DFT results

At the DFT-PBEsol level, WP (space group P63mc) shows a N(E) within ~0.2 eV of EF of 0.649 states/eV per atom.
At the DFT (r2SCAN) level, ZnCoO2 (space group No. 187) shows a N(E) within ~0.2 eV of EF of 0.391 states/eV per atom, a spin polarization near the Fermi level of -99.83 % and a largest local spin magnetic moment μ_spin of 2.672 μ_B.
At the DFT-PBEsol level, ReTaNb2 (space group No. 10) (lattice parameters set to Nb2VRe values) shows a N(E) within ~0.2 eV of EF of 0.590 states/eV per atom and an average Fermi velocity of 6.485 10⁵ m/s.
According to DFT-PBE, molybdenum diphosphide (MoP2) (space group No. 12) has a N(E) within ~0.2 eV of EF of 0.225 states/eV per atom.
At the WC level, AlZn (space group No. 227) shows a N(E) within ~0.2 eV of EF of 0.349 states/eV per atom and an average Fermi velocity of 13.40 10⁵ m/s.
According to optB88-vdW, a sheet of hafnium silicon telluride (HfSiTe) (strained +2% along both in-plane axes) (remark: doubtful) has a N(E) within ~0.2 eV of EF of 0.285 states/eV per atom and an E(ε) − E(0) of 10.49 meV per atom.
At the r²SCAN+SOC level, fluorite-type Ga2Pt shows a N(E) within ~0.2 eV of EF of 0.353 states/eV per atom and an average Fermi velocity of 10.88 10⁵ m/s.
According to DFT-PBEsol, W3CrC2N2 (space group No. 42) (+2.4% biaxial strain in (001), no Poisson relaxation) has a N(E) within ~0.2 eV of EF of 0.413 states/eV per atom and an average in-plane stress (tensile positive) of 21.94 GPa.
According to DFT (LDA), Hg3Te2S (space group No. 164) (remark: doubtful) has a N(E) within ~0.2 eV of EF of 0.479 states/eV per atom.
According to DFT-PBEsol, PdHg2Zn (space group Pmm2) has a N(E) within ~0.2 eV of EF of 0.353 states/eV per atom.
According to WC, NiPtCoRu (space group No. 47) has a N(E) within ~0.2 eV of EF of 1.573 states/eV per atom, an average Fermi velocity of 2.676 10⁵ m/s, a spin polarization near the Fermi level of -4.73 % and a largest local spin magnetic moment μ_spin of 1.567 μ_B.
According to DFT (r2SCAN), InPb (space group No. 166) has a N(E) within ~0.2 eV of EF of 0.430 states/eV per atom and an average Fermi velocity of 12.67 10⁵ m/s.
At the rSCAN level, WNbO5 (space group No. 107) (lattice parameters set to TiWO5 values) shows a N(E) within ~0.2 eV of EF of 0.251 states/eV per atom.
At the PBE+D3(BJ) level, SnCuO2 (space group No. 129) shows a N(E) within ~0.2 eV of EF of 0.395 states/eV per atom.
According to RPBE, C15 HfV2 (space group Fd-3m) has a N(E) within ~0.2 eV of EF of 2.596 states/eV per atom.
At the PBEsol+D3 level, PbMg2Sr (space group No. 123) shows a N(E) within ~0.2 eV of EF of 0.507 states/eV per atom and an average Fermi velocity of 6.477 10⁵ m/s.